amorphous InGaZnO4 (cooled at 270 K/ps), H atom (neighbours Ga at 1.59 Å (which has 3 O), In at 2.36 Å (4 O); nearest O at 2.55 and 2.58 Å) at an O vacancy holding one H (charge +1; as H on metal; the missing O was bonded to 2 In, 1 Ga and 1 Zn; nearest metals Ga at 1.8 Å, Zn at 2.2 Å, In at 2.6 Å, In at 2.8 Å and Ga at 3.3 Å) | HSE06 on r2SCAN geometries (remark: such values missed their lab check, which had only other elements; a learned potential made the glass) | quadrupole coupling C_Q of ²H: 0.067 MHz | field-gradient asymmetry η: 0.16